First-principles data

[SevenNet-0 (machine-learned potential)] Hf3O [R-3c, No. 167], fluorine-for-oxygen substitution (F_O), 1-in-8 replacement: substitution energy E_sub = 1.55 eV
[rSCAN] LaN3O6 [R3m], C substituting for N, 16.7% C: net spin magnetization integrated over the cell = 1 μ_B, maximum spin magnetic moment on a single atom = 0.336 μ_B
[rev-vdW-DF2] Ge2SiC [P-4m2, No. 115], aluminum-for-silicon substitution (Al_Si), 1-in-8 replacement (remark: doubtful: it includes the strain energy of another functional's geometry): substitution energy E_sub = 0.62 eV
[GGA-PBEsol] ordered Hf0.25Zr0.75O2 [Pmm2, No. 25], neutral oxygen vacancy (V_O) (site 5 of 6), 24-atom cell, chemical potentials of the pure elements: defect formation enthalpy ΔHf = 5.98 eV
[GGA-PBE] orthorhombic ZnGeN2 [Pna21], (010) surface, 9.7 Å film: mean nearest-neighbour distance = 1.880 angstrom, height difference between the highest and lowest nuclei in the film = 8.480 angstrom, shortest interatomic contact = 1.774 angstrom
[GGA-PBEsol] Fe2CoPd [P4/mmm, No. 123], (110) surface, film thickness 5.7 Å: net spin moment = 1.98 μB/atom
[MACE-MPA-0 (machine-learned potential)] TiGe2O6 [C2, No. 5]: volume per atom = 16.3 Å³ per atom
[GGA-PBE] ScSe, (001) film, about 8 Å thick, with Pb for the outermost Sc: density of electronic states g(E) within roughly 0.2 eV on either side of the Fermi level = 0.521 states/eV per atom
[r²SCAN] Ta2TiC3 [Immm, No. 71]: density of electronic states g(E) within roughly 0.4 eV on either side of the Fermi level = 0.287 states/eV per atom
[GGA-PBEsol] ZrCuSiAs [P4/nmm, No. 129], neutral antisite copper on the arsenic sublattice (Cu_As), periodic cell with 32 atoms: average displacement of first-nearest-neighbor atoms away from the defect site = -0.011 angstrom, largest displacement of a host atom = 0.045 angstrom
[r²SCAN] rocksalt PbTe [Fm-3m, No. 225]: cell length a = 6.536 angstrom, volumetric mass density = 7.965 g cm⁻³, mean nearest-neighbour distance = 3.268 angstrom, shortest interatomic contact = 3.268 angstrom; vs expt.: a = 6.46 Å (single crystal, 300 K), density 8242 kg/m³ (cubic, 300 K)
[GGA-PBE] PdNiGeSi [Pmn21, No. 31], (100) surface, film thickness 3.4 Å: density of electronic states g(E) within roughly 0.2 eV on either side of the Fermi level = 0.487 states/eV per atom
[GGA-PBEsol] SrScB4C4 [P4/m, No. 83], niobium-for-scandium substitution (Nb_Sc), 1-in-4 replacement: cell length a = 5.339 angstrom, c = 3.525 angstrom, average of the 16 shortest interatomic distances from the doping site = 2.644 angstrom, relative change in mean atomic volume = -1.255 %
[GGA-PBEsol] KLuF4 [R-3m, No. 166] (remark: doubtful): hole eff. mass (directional harmonic avg.) = 5.418 m₀
[GGA-PBEsol] CaCuP [P63/mmc, No. 194], mercury-for-copper substitution (Hg_Cu), 1-in-8 replacement: density of electronic states g(E) within roughly 0.4 eV on either side of the Fermi level = 0.300 states/eV per atom
[GGA-PBEsol] Na3VO4 [I-42m, No. 121], neutral vanadium vacancy (Vac_V), periodic cell with 32 atoms: computed largest eigenvalue gap in the neighborhood of the Fermi level = 1.267 eV, computed occupied-unoccupied gap = 0.713 eV
[r²SCAN] NbAsO5 [P4/nmm, No. 129]: cell length a = 6.698 angstrom
[GGA-PBE] WC-type MoP, (11-20) surface, film thickness 11.2 Å (remark: doubtful: it includes the strain energy of another functional's geometry): surface energy γ = 2.39 J m-2
[LDA] ScInAlN3 [P3m1, No. 156], neutral nitrogen vacancy (V_N) (next to 3 Al and 3 In), periodic cell with 24 atoms: average displacement of first-nearest-neighbor atoms away from the defect site = 0.033 angstrom, largest displacement of a host atom = 0.142 angstrom
[r²SCAN] RuNi2Si6 [I4/mmm]: density of electronic states g(E) within roughly 0.2 eV on either side of the Fermi level = 0.301 states/eV per atom
[r²SCAN] Cu2Al3 [P-1, No. 2], neutral interstitial nitrogen atom (N_i), Cu-rich limit, 35-atom supercell (remark: doubtful: it includes the strain energy of another functional's geometry): defect formation enthalpy ΔHf = -0.75 eV
[PBE+D3] Li3AlGa2S6 [C2, No. 5], sheet, 3-layer slab: computed Eg^dir = 2.246 eV
[HSE03] zincblende AlP, (110) surface, film thickness 13.5 Å: computed band-gap energy = 1.61 eV; vs expt.: bulk AlP (F-43m): band gap 2.43 eV
[GGA-PBEsol] ScInO3 [R-3, No. 148]: bulk modulus K = 178 GPa